We ran r2SCAN+rVV10 on triclinic C₁₃H₈Br₃NO (P1̄, #2) and found that its H–O nearest-neighbor distance is 1.02 Å, its C–H nearest-neighbor distance is 1.08 Å, its C–N nearest-neighbor distance is 1.29 Å, its C–O nearest-neighbor distance is 1.33 Å, its NN C–C separation is 1.38 Å and its C–Br nearest-neighbor distance is 1.89 Å.

When monoclinic ScSnTe₃Tl (P2₁/m, #11) is calculated with r2SCAN+rVV10, the Sc–Te nearest-neighbor distance is 2.89 Å, the Sn–Te nearest-neighbor distance is 2.89 Å and the Tl–Te nearest-neighbor distance is 3.31 Å.

We ran r2SCAN+rVV10 on trigonal O₈ReScW (P3m1, #156) and found that its Re–O nearest-neighbor distance is 1.70 Å, its W–O nearest-neighbor distance is 1.73 Å and its Sc–O nearest-neighbor distance is 2.00 Å.

When Rb6MnSe4 (P63mc) is calculated with r2SCAN+rVV10, the Mn–Se nearest-neighbor distance is 2.59 Å and the Rb–Se nearest-neighbor distance is 3.37 Å.

We ran r2SCAN on monoclinic NiSi₂Ta₂ (C2/m, #12) and found that its Ni–Si nearest-neighbor distance is 2.21 Å and its Ta–Si nearest-neighbor distance is 2.60 Å.

We ran r2SCAN+rVV10 on KC6OF5·2H2O (C2/c) and found that its H–O nearest-neighbor distance is 0.98 Å, its C–O nearest-neighbor distance is 1.31 Å, its C–F nearest-neighbor distance is 1.34 Å and its K–O nearest-neighbor distance is 2.68 Å.

When tetragonal Ag₄AlMg₃ (I4/mmm, #139) is calculated with r2SCAN, the Ag–Al nearest-neighbor distance is 2.79 Å and the Mg–Ag nearest-neighbor distance is 2.79 Å.

We ran r2SCAN+U on triclinic FeNi₂O₂₄P₆V₃ (P1, #1) and found that its P–O nearest-neighbor distance is 1.50 Å, its V–O nearest-neighbor distance is 1.84 Å, its Fe–O nearest-neighbor distance is 1.92 Å and its Ni–O nearest-neighbor distance is 2.09 Å.